Computed values

Within r2SCAN, SrCa2Co2O6 (I4/mmm) is found to have a net magnetization of 0.00 μ_B/atom.
tetrataenite (FeNi) was studied in PBE, where its net magnetization equals 1.57 μ_B/atom. Measurements on Fe0.5Ni0.5 (alloy, Fm-3m) find a saturation moment per atom of 1.56 μB (single crystal, 300 K, disordered, volume magnetization).